We ran r2SCAN on an O atom (bonded to 1 In and 2 Ga; 3.53 Å from the defect) at interstitial H (charge +1; as a hydroxyl; nearest metals Ga at 2.3 Å, In at 2.5 Å, Ga at 2.5 Å, Zn at 2.6 Å and Ga at 2.7 Å) in a-InGaZnO$_4$ obtained at a quenching rate of 270 K ps⁻¹ (remark: such values missed their lab check; a learned potential made the glass) and found that its ¹⁷O NMR quadrupolar coupling parameter C_Q is 5.71 MHz and its asymmetry parameter η of the electric field gradient tensor is 0.25.